Calculated properties

Q: What does GW (G0W0 from r²SCAN) give for NaPO₃NH₃ (No. 173)?
A: The calculated Eg (direct) is 8.79 eV, the renormalisation factor Z at the valence-band maximum is 0.81 and the spectral weight of the quasiparticle peak at the CBM is 0.88.